Computed values

[r²SCAN] cubic Y₁₂Ru₆Bi [Im3̄, No. 204]: magnetisation = 0.039 T, spin polarisation at Fermi level = -23 %
[r²SCAN] monoclinic Pd₂IrTe₄ [C2/m, No. 12]: interband ε2 (3 eV) = 11, interband ε2 (5 eV) = 7.2